Calculated properties

| Compound | System | Method | Remark | Result |
|---|---|---|---|---|
| the reaction MoBr4* → MoBr3* + Br* on Si-terminated Mo3Si(110) precovered with 7.4 Cl per nm² | 1.35 nm² cell | harmonic transition-state theory on r²SCAN+rVV10//rev-vdW-DF2 | the same calculation in rev-vdW-DF2 missed its lab check on clean surfaces' barriers; the layer rearranges into a higher form than its reference, and a lower one may exist; any barrier to entering the layer is left out; may be too fast, as any rise to the separated fragments isn't counted | log10 of the reactive sticking probability at 300 °C, assuming no blocking by the layer -1.0 |
| a-HfO2 on a-InGa3Zn2O8 | In atom (bonded to 5 O at 2.07 to 2.33 Å; 2.9 Å from the defect's centre; 2.2 Å into the amorphous InGa3Zn2O8 from the interface) at a Ga vacancy with added 2 H (charge -1; 2.9 Å into the amorphous InGa3Zn2O8 from the interface) in a stack | PBEsol ΔSCF on HSE06 geometries | atoms' shifts narrowly missed their lab check; one small model of the interface; includes a wider rearrangement of the stack | In 3d core-level shift relative to the same atom in the defect-free structure -0.03 eV; initial-state component of the In 3d CLS vs. the same atom in the defect-free cell -0.04 eV; final-state term of ΔEB(In 3d) relative to the same atom in the defect-free model 0.01 eV |
| MgZnO2 (Pmc21) with Zr on 6.25% of the Mg sites (1.3×10²¹ cm⁻³) | ordered alloy, periodic array of neutral dopants, at the undoped r2SCAN lattice, no spin-orbit coupling | r²SCAN | the same calculation in HSE06 missed its lab check | εF − εv 4.133 eV; increase in the optical absorption threshold energy 1.499 eV; optical (conductivity) effective mass of electrons 0.616 m_0; Drude plasma frequency 2.43 eV |
| amorphous In-Zn oxide (In:Zn = 2:1) | Zn atom (bonded to 3 O; to 4 O without the defect; 2.50 Å from the defect) at an O vacancy holding two H (charge +2; as one H on metal and a hydroxyl; the missing O was bonded to 2 In and 2 Zn; nearest metals Zn at 2.2 Å, In at 2.2 Å, Zn at 2.3 Å, In at 2.6 Å and In at 2.9 Å) | LAK on r²SCAN geometries | such values missed their lab check; a learned potential made the glass; includes a lasting rearrangement of the glass | zinc-67 quadrupolar coupling C_Q 45.7 MHz |